First-principles data

[HSE06] low quartz (O₂Si), boron–nitrogen complex (BSi–NO), charge 0, spin 1, about C1 symmetry, nucleus: O with 1 B at 1.42 Å and 1 Si at 1.60 Å, 2.43 Å from the atom with the most spin (remark: the ground state is unsure; HSE06, which gave the structure, may spread the hole too far): smallest-magnitude principal value of the ¹⁷O hyperfine tensor = -2.22 MHz, intermediate-magnitude principal value of the ¹⁷O hyperfine tensor = -2.45 MHz, principal component of A(¹⁷O) with the largest absolute value = -10.7 MHz, core-polarization contribution to the ¹⁷O isotropic hyperfine coupling constant = 2.21 MHz
[HSE06] monoclinic HfO₂, oxygen–oxygen complex (Oᵢ–Oᵢ), charge +1, spin 1/2, about C1 symmetry, nucleus: O with 1 O at 1.46 Å and 3 Hf at 2.17 to 2.29 Å, part of the defect, 4.71 Å from the atom with the most spin: smallest-magnitude principal value of the ¹⁷O hyperfine tensor = -0.06 MHz, intermediate-magnitude principal value of the ¹⁷O hyperfine tensor = 0.12 MHz, principal component of A(¹⁷O) with the largest absolute value = 0.19 MHz, core-polarization contribution to the ¹⁷O isotropic hyperfine coupling constant = -0.03 MHz